Calculated properties

α-Al2O3 [R-3c], Co on Al's site, charge -1, spin 3/2, about C3 symmetry, nucleus: Co with 6 O at 1.97 to 2.14 Å, part of the defect and with the most spin by r2SCAN on HSE06 geometries (remark: not checked against measurements) -> quadrupole coupling eQVzz/h of ⁵⁹Co 116 MHz
tetragonal rutile O2Sn, Co on the Sn site, charge 0, spin 1/2, about D2h symmetry, nucleus: Co with 6 O at 1.91 to 1.93 Å, part of the defect and with the most spin by PBEsol on HSE06 geometries (remark: not checked against measurements) -> quadrupole coupling eQVzz/h of ⁵⁹Co -105 MHz